HfZrCoNi [Amm2], +2% biaxial strain in the (001) plane, other dimensions held by r2SCAN → DOS within ~0.2 eV of EF 0.824 states/eV per atom, average Fermi velocity 2.947 10⁵ m/s, energy relative to the unstrained structure 12.31 meV atom⁻¹, average in-plane stress (σxx + σyy)/2 (tensile > 0) 5.842 GPa
Al5Ge [Cmmm] by PBEsol → frequency of the lowest Γ-point optical mode (negative values denote imaginary frequencies) 68.96 cm⁻¹
tetragonal Zr3Pd4Bi2As2 [No. 121] by PET-OMAD-S (machine-learned potential) → incompressibility 105 GPa
tetragonal MgLa3Y2 [No. 123] by PBEsol → incompressibility 34 GPa
tetragonal MoCr7 [No. 139] by HSE03 → DOS within ~0.2 eV of EF 0.398 states/eV per atom
rhombohedral Cd2Sn2S3Se [No. 160] by PBEsol → atomic volume 22 A^3/atom
tetragonal LaLu2In3 [No. 123] by HSE06 → DOS within ~0.2 eV of EF 0.471 states/eV per atom, VRH shear modulus G 29.06 GPa, Hill-averaged Young's modulus 74.72 GPa, C11 73.21 GPa, C12 52.81 GPa, C13 47.24 GPa
monoclinic NbSi3C3Sn [No. 6] by PBEsol → ΔEf 0.4 eV per atom
Ba2Sc2AsP [Imma] by r2SCAN → atomic volume 33 A^3/atom
monoclinic Mg4TaNbN6 [No. 5] by r2SCAN+rVV10 → atomic volume 12 A^3/atom
orthorhombic ordered AlP0.75Sb0.25 [No. 38] by WC → computed direct gap Eg,dir 0.396 eV
VMnIrNi [Pmmm] by r2SCAN (remark: doubtful) → distance from Ir to its farthest first-shell neighbor 2.645 Å